Simulation summary

## a-InGaZnO (In:Ga:Zn = 2:1:3), Ga atom (bonded to 4 O; 3.57 Å from the defect) at interstitial H (charge -1; as a hydroxyl; nearest metals Zn at 2.4 Å, Zn at 2.5 Å, In at 2.6 Å, In at 2.6 Å and In at 2.7 Å)
r2SCAN results
remark: not checked against measurements; a learned potential made the glass; metals trap two of the electrons, and in HSE06 such forms are almost never as stable as charge +1; includes a lasting rearrangement of the glass; without the cell's charged background, about 0.2 eV higher per unit of positive charge; with the core hole its sign may differ
initial-state Ga 1s binding-energy shift (relative to its element's mean in the defect-free film): 0.26 eV
initial-state Ga 1s binding-energy shift (relative to the same atom without the defect): 0.18 eV

## HfO<sub>2</sub> in the polar orthorhombic Pca2₁ phase with Al on 12.5% of the cation sublattice, layered by filling adjacent cation planes ⊥ b in turn, and charge-compensating vacancies on 3.12% of O sites, stress-free, Hf28Al4O62 cell
r2SCAN results
remark: not checked against measurements
theoretical band gap (counting any defect levels): 4.54 eV

## ZnO, N on the O site paired with a Zn self-interstitial, charge +2, spin 1/2, about C1 symmetry, nucleus: Zn with 3 O at 1.85 to 2.20 Å, 1 N at 1.97 Å and 2 Zn at 2.48 to 2.67 Å, 1.97 Å from the atom with the most spin
DD-PBE0 on HSE06 geometries results
remark: the isotropic part lacks core polarization
isotropic ⁶⁷Zn hyperfine coupling a: -22.0 MHz
axial ⁶⁷Zn hyperfine coupling b (A∥ = a + 2b): -1.82 MHz

## a-InGaZnO (In:Ga:Zn = 5:1:3), Zn atom (bonded to 4 O; 3.23 Å from the defect) at an O vacancy holding one H (charge +1; as H on metal; the missing O was bonded to 1 Ga and 2 Zn; nearest metals Ga at 1.8 Å, Zn at 2.0 Å, Zn at 2.3 Å, Zn at 2.9 Å and Zn at 3.2 Å)
r2SCAN results
remark: such values missed their lab check; a learned potential made the glass
quadrupole coupling C_Q of ⁶⁷Zn: 12.1 MHz
field-gradient asymmetry η: 0.20

## silicon (amorphous, hydrogenated, 10 at.% H, cell formula H<sub>12</sub>Si<sub>108</sub>), reaction Si-Si + NH3 → Si-NH2 + H-Si of one molecule with one Si-Si bond, at one 2.45 Å bond picked for a low product, with the attacked Si bonded to 1 H and 3 Si, and the leaving Si to 4 Si at angles of 109°, 119° and 122° to the bond
transition-state theory on r2SCAN+rVV10 results
remark: not checked against measurements; a learned potential made the glass; other bonds change too; the highest of 2 saddles; includes the molecule's move from another atom, where it may react more easily; no tunnelling or back reaction
log10 of the prefactor in s⁻¹ (including the zero-point term, 25 °C): 14.4
log10 of the rate constant in s⁻¹ (once the molecule is beside the bond, 400 °C): -1.2
log10 of the prefactor in s⁻¹ (including the zero-point term, 400 °C): 13.0
log10 of the rate constant in s⁻¹ (once the molecule is beside the bond, 900 °C): 4.4
log10 of the prefactor in s⁻¹ (including the zero-point term, 900 °C): 12.5

## rutile TiO<sub>2</sub>(110) slab chlorinated to 2.6 terminal Cl and 2.6 bridging Cl per square nanometer, etch step *TiCl + HCl(g) → *TiCl-Cl + H (on 1 O) (HCl splitting its H-Cl bond), 1.15 nm² cell
r2SCAN+rVV10 results
remark: includes the strain of a crowded layer; other bonds change too; sensitive to the slab's thickness; the product isn't quite the equation's
zero-point correction to the reaction energy (from the separated reactants to the product): 0.14 eV

## W, Fe substitutional
PBEsol results
local moment on the solute: 2.2 μB
change in the total moment from the defect: 2.8 μB

## a-In<sub>2</sub>O<sub>3</sub>, H atom (neighbours In at 1.82 Å (which has 5 O), In at 2.03 Å (5 O); nearest O at 2.73 and 2.78 Å) at interstitial H (charge -1; as H on metal; nearest metals In at 1.8 Å, In at 2.0 Å, In at 3.1 Å, In at 3.4 Å and In at 3.4 Å)
HSE06 on r2SCAN geometries results
remark: such values missed their lab check, which had only other elements; a learned potential made the glass; usually not the lowest form at this charge; includes a lasting rearrangement of the glass
quadrupole coupling C_Q of ²H: 0.069 MHz
field-gradient asymmetry η: 0.06

## gas-phase dissociation Si(O)Me2⁺ → SiMe2⁺ + O
ωB97M-V//ωB97X-D3(BJ) results
remark: not checked against measurements
dissociation energy at 0 K: 4.89 eV

## low-density amorphous InGaZnO<sub>4</sub> (5.24 g/cm³), Zn atom (bonded to 4 O at 1.94 to 2.02 Å), defect-free, quenched sample 2
HSE06 on r2SCAN geometries results
remark: such values missed their lab check; a learned potential made the glass
quadrupole coupling C_Q of ⁶⁷Zn: 53.8 MHz

## monoclinic ZrO2 [P21/c], interstitial H next to interstitial H, charge -1, spin 1/2, about C1 symmetry, nucleus: Zr with 7 O at 2.11 to 2.29 Å and 1 H at 2.40 Å, with the most spin
r2SCAN on HSE06 geometries results
remark: hardly checked against measurements for such a metal; this charge is never the stable one; the orbital term is left out, and may be large; the isotropic part lacks core polarization; in a test radical the isotropic part was over 25% off the all-electron value
axial ⁹¹Zr hyperfine coupling b (A∥ = a + 2b): -8.19 MHz

## the reaction CH2C(CH)CH2O* + O* → CH2C(C)CH2O* + OH* on Ru(10-15)
RPBE//rev-vdW-DF2 results
remark: not checked against measurements
reaction energy (each species adsorbed separately): -0.51 eV